We ran r2SCAN on NiBeP (space group #62) (spin-restricted) and found that its theoretical band gap is 0.00 eV.

When hexagonal Y<sub>2</sub>O<sub>2</sub>S (space group #164) is calculated with the study of doping limits (r2SCAN, against HSE06's band edges), the n-type doping limit below the conduction-band bottom is -0.65 eV, the p-type doping limit above the valence-band top is 0.28 eV and the lower doping limit is -0.65 eV.

When C<sub>5</sub>N<sub>6</sub> (space group #154) is calculated with r2SCAN, the shear modulus is 3 GPa and the Young's modulus is 7 GPa.

When the (01-18) surface of ScTi3N4 (space group R-3m) is calculated with RPBE (remark: on (01−18), next to N, Sc and Ti), the barrier to splitting gaseous N2 in RPBE is 3.80 eV, the barrier to splitting adsorbed N2 in RPBE is 3.88 eV, the transition-state energy for splitting N2 in RPBE is 3.799 eV and the energy of N2's fragments side by side in RPBE is 2.85 eV.

When chlorine at an interstitial site in Li<sub>5</sub>As<sub>4</sub> (space group #12) is calculated with r2SCAN, the volume that one added Cl atom takes up is 33.4 Å³ and the change of the cell's net moment with one Cl atom added is 0.00 μB.

When the (010) surface of FePdSb6 (space group C2/m) (no spin) is calculated with r2SCAN, the work function is 4.54 eV.

We ran RPBE on the (010) surface of MoPt<sub>2</sub>Si<sub>3</sub> (space group #26) (slab: large) and found that its adsorption energy of CO by RPBE is -0.985 eV.

We ran HSE06 on SrCaSn (space group #62) and found that its theoretical least direct gap is 0.64 eV.

We ran r2SCAN on Ti<sub>2</sub>CrRh (space group #123) (remark: the magnetic order is undecided) and found that its largest atomic moment is 1.62 μB, its magnetisation is 0.17 T, its size of the spin polarisation at Fermi level is 59 % and its lead of parallel spins over the best other order is 0.0 meV per magnetic atom.

When Mo<sub>8</sub>Zn<sub>55</sub>S (space group #225) (spin-restricted) is calculated with r2SCAN, the density is 7.94 g/cm³, the cohesive energy is 2.01 eV/atom and the states at Fermi level is 0.271 per eV per atom.

We ran r2SCAN+rVV10 on Ca4ZnO5 (space group R-3m) and found that its formation energy is -2.91 eV per atom.

When the (110) surface of Cu<sub>2</sub>InBS<sub>4</sub> (space group #82) is calculated with r2SCAN, the adsorption energy of whole CH4 in r2SCAN is -0.16 eV.